Calculated properties

According to r²SCAN molecular dynamics, one impact of a neutral 50 eV Ar atom on Si(100)-(2×1), with one F on each dimer atom (incident along the normal, aimed at a point 0.1 Å from the highest Si atom, on a line that passes 0.59 Å from F 1.5 Å above the top and 0.10 Å from Si at the top, slab at 0 K) (remark: one trajectory, not a mean) has a kinetic energy of the retained atoms at the end of the 463 fs run of 10.31 eV, a final potential energy gain after 463 fs of 17.80 eV and a cumulative energy removed by heat-bath damping at the end of the run (t = 463 fs) of 20.70 eV.
At the r²SCAN molecular dynamics level, one impact of a neutral 35 eV Ar atom on pristine Si0.5Ge0.5(100) in the p(2×2) asymmetric-dimer configuration (incident along the normal, aimed at a point 0.1 Å from the highest atom, which is Ge, on a line that passes 0.09 Å from Ge at the top and 1.84 Å from Ge 1.7 Å below the top, slab at 0 K) (remark: the slab is thin for this impact; one trajectory, not a mean) shows a kinetic energy of the retained atoms at the end of the 486 fs run of 5.32 eV, a final potential energy gain after 486 fs of 12.52 eV and a cumulative energy removed by heat-bath damping at the end of the run (t = 486 fs) of 14.46 eV.
According to r²SCAN molecular dynamics, one impact of a neutral 25 eV He atom on pristine tungsten (100) surface (normal incidence, impact line 1.21 Å from one top W atom and 1.58 Å from another top W atom, slab at 0 K) (remark: the slab is thin for this impact; one trajectory, not a mean) has a kinetic energy of the retained atoms at the end of the 341 fs run of 6.84 eV, a final potential energy gain after 341 fs of 12.37 eV and a cumulative energy removed by heat-bath damping at the end of the run (t = 341 fs) of 6.09 eV.
At the r²SCAN molecular dynamics level, one impact of a neutral 5 eV O atom on reconstructed F-terminated amorphous SiO2 (perpendicular impact, aimed 0.56 Å laterally from a F atom lying 1.4 Å beneath the top and 0.92 Å from a Si atom 2.3 Å beneath the top, 0 K slab) (remark: the total energy wasn't well conserved; one trajectory, not a mean; a learned potential made the glass) shows a kinetic energy of the retained atoms at the end of the 283 fs run of 2.02 eV, a final potential energy gain after 283 fs of 1.83 eV and a cumulative energy removed by heat-bath damping at the end of the run (t = 283 fs) of 1.38 eV.
At the r²SCAN molecular dynamics level, one impact of a neutral 25 eV Ar atom on pristine (100) facet of MgO (along the surface normal, aimed 0.1 Å off the outermost atom (O), line of flight 0.09 Å from O at the top and 0.10 Å from Mg 2.1 Å down from the top, substrate at 0 K) (remark: the total energy wasn't well conserved; one trajectory, not a mean) shows a kinetic energy of the retained atoms at the end of the 218 fs run of 7.77 eV, a final potential energy gain after 218 fs of 8.63 eV and a cumulative energy removed by heat-bath damping at the end of the run (t = 218 fs) of 5.92 eV.
At the r²SCAN molecular dynamics level, one impact of a neutral 50 eV Ar atom on pristine (100) facet of TiN (incident along the normal, aimed at a point 0.1 Å from the highest Ti atom, on a line that passes 0.10 Å from Ti 0.2 Å below the top and 0.10 Å from N 2.2 Å below the top, slab at 0 K) (remark: one trajectory, not a mean) shows a kinetic energy of the retained atoms at the end of the 370 fs run of 8.44 eV, a final potential energy gain after 370 fs of 20.21 eV and a cumulative energy removed by heat-bath damping at the end of the run (t = 370 fs) of 17.04 eV.